Computed values

DFT (PBEsol) predicts that Pb$_{2}$Co [I4/mcm] (remark: without LO-TO splitting) has a highest optical phonon frequency at Γ of 160 cm^-1.
r2SCAN meta-GGA gives Cu$_{2}$Ca$_{2}$NAs [P$\bar{6}$m2] (remark: without LO-TO splitting) a highest optical phonon frequency at Γ of 304 cm^-1.
PET-OMAD-S (machine-learned potential) gives D03 LaMg$_{3}$ (remark: without LO-TO splitting) a highest optical phonon frequency at Γ of 212 cm^-1.
HSE06 hybrid DFT gives Al$_{3}$CoRh$_{2}$Ti$_{3}$ [P$\bar{6}$2m] (remark: without LO-TO splitting) a highest optical phonon frequency at Γ of 379 cm^-1.
HSE06 hybrid DFT predicts that Pd3In [Pm-3m] (+1% uniaxial strain along [001]) (remark: without LO-TO splitting) has a highest optical phonon frequency at Γ of 194 cm^-1.
DFT (PBEsol) gives Bi$_{2}$GeO$_{5}$ [Cmc2$_{1}$] (+3% (001) biaxial strain, out-of-plane dimension fixed) (remark: without LO-TO splitting) a highest optical phonon frequency at Γ of 798 cm^-1.
DFT (PBEsol) predicts that α-FeSi$_{2}$ (remark: without LO-TO splitting) has a highest optical phonon frequency at Γ of 553 cm^-1.
DFT (PBEsol) gives TaRhPt [P63/mmc] (remark: without LO-TO splitting) a highest optical phonon frequency at Γ of 220 cm^-1.
HSE06 hybrid DFT predicts that ZrAgGa2 [P4/mmm] (+3% biaxial strain in the (001) plane) (remark: without LO-TO splitting) has a highest optical phonon frequency at Γ of 210 cm^-1.
DFT (PBEsol) gives Ba2IrCu [R3m] (+1.5% biaxial strain in the (0001) plane, other dimensions held) (remark: without LO-TO splitting) a highest optical phonon frequency at Γ of 177 cm^-1.
DFT (PBEsol) predicts that InGa2BSb4 [Pm] (+3% biaxial strain in the (001) plane) (remark: without LO-TO splitting) has a highest optical phonon frequency at Γ of 478 cm^-1.
HSEsol predicts that In$_{2}$Al$_{2}$PAsSb$_{2}$ [Fmm2] (+2% [100] uniaxial strain, lateral dimensions fixed) (remark: without LO-TO splitting) has a highest optical phonon frequency at Γ of 355 cm^-1.